* 4H-silicon carbide, F replacing C, 4H polytype, charge +1, Cs symmetry, atom: the defect's F, with 2 Si as neighbours: PBEsol at r2SCAN's lattice ωE (stiffest axis, all other atoms clamped) 354 cm-1